Computed values

crystal  space group  system  theory  result
HfO₂  -  two-dimensional crystal, on the lattice of PtO2  PBE  ionization potential 8.16 eV
orthorhombic BaAuFeAs₂  #22  -  RPBE  total magnetic moment per atom 0.00 Bohr magnetons per atom